Simulation summary

RPBE//r²SCAN+rVV10 run on adsorbate-free α-MoO3(010), ligand transfer O* + SOBr2 → O-SOBr* + Br*, which hands Br to a top Mo atom (originally bonded to 6 O), 1.29 nm² surface cell (remark: not checked against measurements; a higher saddle may lie on the way; a lower path may exist; the slab may be too thin) finished: reaction barrier with respect to the adsorbed reactant = 2.16 eV, transition-state energy vs. reactants at infinite separation = 2.51 eV, reverse activation energy = 0.38 eV, effective activation energy Ea,eff (largest uphill climb from any state to a later one) = 2.51 eV
r2SCAN run on monoclinic ZrO2 (P21/c), Ga on Zr's site, net spin 1 μB at charge 0 and 0 μB at charge -1 (remark: the same atoms are lower as another defect; such values missed their lab check) finished: energy of the effective phonon mode at charge 0, 1D configuration coordinate for the 0/-1 transition = 24 meV, Franck–Condon relaxation energy in charge state -1 after a vertical transition from charge state 0 = 1.02 eV, S (q = -1, from the q = 0 geometry) = 25, energy of the effective phonon mode at charge -1, 1D configuration coordinate for the 0/-1 transition = 35 meV, free-to-bound emission linewidth at 0 K (electron capture in charge state 0) = 0.56 eV